Simulation summary

BaSrMgGa2As4 (Cm, monoclinic) by PBEsol+D3(BJ) (remark: doubtful) -> density of states within about 0.2 eV of the Fermi level 0.129 states/eV per atom
Ni2AuIn4 (R-3m) by DFT-HSE06 -> density of states within about 0.2 eV of the Fermi level 0.358 states/eV per atom
Ta5W4Mo (P4/mmm) by DFT-r2SCAN -> density of states within about 0.2 eV of the Fermi level 0.696 states/eV per atom, shear modulus (Hill average) 67.34 GPa, Young's modulus (Hill average) 185.6 GPa, elastic constant C11 365.9 GPa, elastic constant C12 197.8 GPa, elastic constant C13 198.7 GPa
Ge2Si5C (P3m1), at 6 GPa by DFT (LDA) -> density of states within about 0.2 eV of the Fermi level 0.120 states/eV per atom
TiFeNiAl (F-43m, cubic) by DFT-r2SCAN -> density of states within about 0.2 eV of the Fermi level 0.352 states/eV per atom, mean Fermi velocity 3.791 10⁵ m/s, spin polarisation near the Fermi level 90.12 %
Co4ZnAl3 (P4/mmm, tetragonal), lattice parameters set to Co4ZnGa3 values by DFT-HSE06 -> density of states within about 0.2 eV of the Fermi level 0.181 states/eV per atom, shear modulus (Hill average) 129.7 GPa, Young's modulus (Hill average) 312.0 GPa, elastic constant C11 323.8 GPa, elastic constant C12 101.5 GPa, elastic constant C13 102.4 GPa
Y3RuSn3Ge2 (P-62m, hexagonal), +1.5% [1-100] uniaxial strain by r2SCAN+rVV10 -> density of states within about 0.2 eV of the Fermi level 0.477 states/eV per atom, energy relative to the unstrained cell -1.688 meV/atom, uniaxial stress, positive in tension -0.881 GPa
RhCu7 (Fm-3m) by DFT-HSE06 -> density of states within about 0.2 eV of the Fermi level 0.309 states/eV per atom, shear modulus (Hill average) 47.63 GPa, Young's modulus (Hill average) 128.8 GPa, elastic constant C11 177.9 GPa, elastic constant C12 127.7 GPa, elastic constant C44 73.07 GPa
Sc5CoGa4 (P4/mmm, tetragonal), -3% equibiaxial strain in (001) by LDA (VWN) -> density of states within about 0.2 eV of the Fermi level 0.511 states/eV per atom, spin polarisation near the Fermi level 1.37 %, largest spin moment on one atom 0.589 μB
Pd2Ni2GeTa (P4mm) by DFT-PBEsol -> density of states within about 0.2 eV of the Fermi level 0.437 states/eV per atom
ordered SnSi0.5Ge2.5C (Cm, monoclinic) by vdW-DF2 -> density of states within about 0.2 eV of the Fermi level 0.072 states/eV per atom
FePdCu2 (I-4m2, tetragonal) by DFT-HSE06 -> density of states within about 0.2 eV of the Fermi level 0.265 states/eV per atom, spin polarisation near the Fermi level -23.74 %, largest spin moment on one atom 3.408 μB
ordered Cd0.2Hg0.8Se0.4Te0.6 (C2/m, monoclinic) by DFT-r2SCAN -> density of states within about 0.2 eV of the Fermi level 0.445 states/eV per atom
Cu2CdPbS3Te (Cm, monoclinic) by DFT-PBEsol -> density of states within about 0.2 eV of the Fermi level 0.302 states/eV per atom, shear modulus (Hill average) 18.09 GPa, Young's modulus (Hill average) 49.44 GPa, Poisson's ratio (Hill average) 0.367, longitudinal speed of sound in a polycrystal 3.806 km/s, transverse speed of sound in a polycrystal 1.747 km/s
ScIr2Ga (Fm-3m) by DFT (LDA) -> density of states within about 0.2 eV of the Fermi level 0.097 states/eV per atom, shear modulus (Hill average) 104.0 GPa, Young's modulus (Hill average) 271.4 GPa, elastic constant C11 333.4 GPa, elastic constant C12 180.1 GPa, elastic constant C44 127.7 GPa
CaYAu2Sn2 (P-3m1, trigonal) by rev-vdW-DF2 -> density of states within about 0.2 eV of the Fermi level 0.544 states/eV per atom